Computed values

With PET-OMAD-S (machine-learned potential), we obtain for zinc zirconium germanide (Zn2ZrGe2) (space group Cmcm) (remark: without LO-TO splitting) a highest Γ-point phonon frequency of 239 cm⁻¹.
With PET-OMat-S (machine-learned potential), we obtain for tantalum copper germanide (Ta5Cu4Ge4) (space group I4/m) (remark: without LO-TO splitting) a highest Γ-point phonon frequency of 278 cm⁻¹.
With DFT-PBEsol, we obtain for lanthanum palladium silicide (LaPdSi) (space group P63/mmc) (remark: without LO-TO splitting) a highest Γ-point phonon frequency of 311 cm⁻¹.
With DFT-PBEsol, we obtain for the Y-Cu compound Y3Cu2 (space group Cmmm) (remark: without LO-TO splitting) a highest Γ-point phonon frequency of 184 cm⁻¹.